Computed values

[DFT (PBE)] zinc-blende Si0.5Ge0.5: volume per atom = 22.1 Å3/atom
[HSE06+D3(BJ)] tetragonal YSc3InN5 (110) surface (I4mm), film 9.2 angstroms in thickness: electron affinity = 2.23 eV
[rev-vdW-DF2] monoclinic SnGeBi4Te8 (C2/m), two-dimensional crystal, 1L: ionization potential (IP) = 5.15 eV
[DFT (PBE)] rhombohedral distrontium nitride (R-3m) (remark: doubtful: it includes the strain energy of another functional's geometry): ΔE_f = -0.54 eV atom⁻¹
[SevenNet-l3i5 (machine-learned potential)] trigonal ordered Mg0.5Zn0.5O (11-20) surface (P3m1), film 6.6 angstroms in thickness: surface energy σ = 1.09 J m-2
[PBE+D3] Al5GaN6 (P31m), (10-10) surface, 4.7 Å film (remark: doubtful: it includes the strain energy of another functional's geometry): surface energy σ = 2.65 J m-2
[DFT (PBE)] MgCuAl2 (Cmcm), (001) surface, 3.5 Å film: work function = 3.93 eV
[DFT (PBEsol)] orthorhombic ordered Hf0.5Ti0.5O2 (100) surface (Pmn2_1), film 7.8 angstroms in thickness: electron affinity = 3.51 eV
[r2SCAN meta-GGA] rhombohedral AgLiCl2 (10-10) surface (R-3m), film 6.4 angstroms in thickness: average nearest-neighbor distance ⟨d_NN⟩ = 2.380 Å, extent of the slab's atomic coordinates along the surface normal = 6.170 Å, shortest interatomic distance = 2.237 Å
[PW91] tetragonal ordered InSb0.5As0.5 (P-4m2), magnesium-on-indium substitution (MgIn), substituted fraction x = 1/16 (remark: doubtful: it includes the strain energy of another functional's geometry): energy of substitution = -0.16 eV
[LAK] orthorhombic Pb3ZrTi2O9 (Pmm2): calculated max. energy gap near E_F = 2.750 eV, calculated ε(lowest unoccupied) − ε(highest occupied) = 2.750 eV
[DFT-LDA] orthorhombic PbSn3O4 (Pmm2) (remark: doubtful: the gap is so narrow that the bands may be crossed or inverted): calculated band gap = 0.09 eV
[EAM (force field)] trigonal FeCoPtNi9 (P3m1): isotropic shear modulus μ (Hill approximation) = 75.22 GPa, isotropic Young's modulus in the Voigt–Reuss–Hill (VRH) scheme = 199.0 GPa, max. Γ phonon freq. (computed cell) = 315.6 cm⁻¹, enthalpy of mixing ΔH_mix from the P-3m1 end members Fe2PtNi9 and Co2PtNi9 = -1.635 meV/atom, Poisson's ratio (Hill) = 0.323, longitudinal wave velocity of the polycrystalline aggregate = 5.238 km/s
[PET-OMat-S (machine-learned potential)] orthorhombic Sr3Ca5In2Bi2 (Fmm2): ΔE_f = -0.52 eV atom⁻¹
[DFT-LDA] trigonal calcium digermanide (P-3m1), titanium-on-calcium substitution (TiCa), substituted fraction x = 1/9 (remark: doubtful): energy of substitution = 1.68 eV
[DFT-LDA] L12 PtNi3 (111) surface (Pm-3m), film 6.3 angstroms in thickness (remark: doubtful): magnetization M = 0.64 Bohr magnetons per atom
[MACE-MPA-0+D3(BJ) (machine-learned potential)] orthorhombic Sb2SSeI2 (Pmc2_1), two-dimensional crystal, 1L: ΔE_f = -0.44 eV atom⁻¹
[HSE06@PBE] cubic stannic sulfide (Fd-3m): calculated minimum direct band gap = 2.086 eV; vs lab value: SnS2 (CdI2 type, P-3m1): smallest direct gap = 2.88 eV (single crystal, forbidden direct transitions, optical absorption)
[vdW-DF-cx] Al7P3Sb4 (C2) (remark: doubtful): electron band mass = 0.33 mₑ
[DFT (PBE)] rhombohedral HfSiC2 (R3m), neutral hafnium monovacancy (VHf), 28-atom supercell, referenced to the pure elements: defect formation enthalpy ΔH_f = 7.00 eV
[DFT (PBE)] hexagonal Ag3In (P-6m2), gold-on-silver substitution (AuAg) (next to 9 Ag and 3 In), 3.7% Au substitution: lattice constant a = 3.077 Å, c-axis lattice parameter = 9.478 Å, average bond length at the dopant site (12 nearest neighbors) = 3.017 Å, relative change in mean atomic volume = -0.269 %
[PBE0@PBE] ice VIII (H2O) (I41/amd): calculated max. energy gap near E_F = 8.094 eV, calculated ε(lowest unoccupied) − ε(highest occupied) = 8.094 eV; vs lab value: H2O (ice, P63/mmc): optical gap = 7.4 eV (ultraviolet absorption edge)
[DFT (PBE)] HfZrSi2 (P21/m): volume per atom = 17.5 Å3/atom
[vdW-DF-C09] H2Al2SO3, neutral aluminum monovacancy (VAl) (4-fold site) in a sheet, 32-atom supercell, referenced to the pure elements (remark: doubtful: it includes the strain energy of another functional's geometry): defect formation enthalpy ΔH_f = 6.66 eV